Simulation summary

Calculations on interstitial H in a-InGaZnO4 at a reduced density of 4.75 g/cm³ (charge +1, as a hydroxyl whose O is bonded to Zn at 1.95 Å, Zn at 2.14 Å, In at 2.25 Å, with the next O 1.57 Å from H) with DFT-r2SCAN (remark: a learned potential made the glass; this method's wavenumbers just missed their lab check) yield a harmonic O-H stretch wavenumber of 2772 cm-1, a O-H bond length of 1.012 Å and a Bader charge of H of 0.61 e.
With r2SCAN on HSE06 geometries, we obtain for interstitial Au in α-quartz SiO2 (P3221) (charge +2, spin 1/2, about C2 symmetry, nucleus: Au with 2 O at 2.04 Å, part of the defect and with the most spin) a net spin on the atom (in its Voronoi cell) of 0.545 electrons.
With DD-r2SCAN, we obtain for a phosphorus-on-hafnium substitution (PHf) in monoclinic hafnium dioxide (No. 14) (net spin 0 μB at charge +1 and 1 μB at charge 0, in a metastable form at charge +1) (remark: one charge is never the lowest (negative U); the host also self-traps holes; such values missed their lab check) a vertical emission energy if radiative (hole capture at charge 0) of 0.72 eV.
Calculations on *CH3C → *CH2C + *H over Ru(10-11) with harmonic transition-state theory on r2SCAN+rVV10//rev-vdW-DF2 (remark: the same calculation in rev-vdW-DF2 missed its lab check on barriers) yield a log10 of the forward rate constant in s⁻¹ (200 °C) of 7.2, a log10 of the forward rate constant in s⁻¹ (300 °C) of 8.1, a log10 of the forward rate constant in s⁻¹ (400 °C) of 8.8 and a log10 of the backward rate constant in s⁻¹ (300 °C, per site at unit coverages) of 7.4.